First-principles data

With HSE06, we obtain for interstitial O near the interface of Al2O3 on 4H-SiC(0001) (5.0 Å into the 4H-SiC from interface 2, the C face, (000-1), of 4H-SiC against Al2O3, bonded to 1 C + 2 Si at charge +2, bonded to 3 Si at charge -2) (remark: one site in one model; involves a charge that breaks a bond of the interface's own; this method missed its lab check) an isotropic C-13 hyperfine coupling of the atom with the most spin (charge state -1) of 94.1 MHz.

Calculations on C on O's site with added H near the interface of amorphous SiO2 on amorphous InGaZnO4 (model 2) (3.4 Å into the amorphous InGaZnO4 from interface 2) with HSE06 (remark: one site in one model; this method missed its lab check) yield an isotropic C-13 hyperfine coupling of the atom with the most spin (charge state 0) of 71.0 MHz.

Calculations on interstitial O near the interface of SiO2 on 4H-SiC(11-20) (7.4 Å into the 4H-SiC from interface 2, bonded to 1 C + 2 Si at charge +2, bonded to 4 Si at charge -2) with HSE06 (remark: one site in one model; this method missed its lab check) yield an isotropic C-13 hyperfine coupling of the atom with the most spin (charge state +1) of 79.5 MHz.